DFT results

1. tetragonal P42/nmc ZrO$_2$ with In substituting 6.25% of the cation sites and charge-compensating vacancies on 1.56% of the O sites, in-plane lattice fixed to the polar phase's (111) plane at +2% biaxial strain, most stable orientation of this phase, one Zr$_{30}$In$_2$O$_{63}$ special quasirandom structure: r²SCAN+rVV10 (remark: the tetragonal cell is distorted, and is tetragonal only on average) mean Born effective charge of In 3.55 e, mean Born effective charge of Zr 5.35 e, mean Born effective charge of O -2.66 e
2. tetragonal P42/nmc HfO$_2$ with In and Ta substituting 12.5% and 12.5% of the cations, respectively, zero pressure, one Hf$_{24}$In$_4$Ta$_4$O$_{64}$ SQS: r²SCAN+rVV10 (remark: the tetragonal cell is distorted, and is tetragonal only on average) mean Born effective charge of In 3.60 e, mean Born effective charge of Hf 5.26 e, mean Born effective charge of Ta 6.06 e, mean Born effective charge of O -2.57 e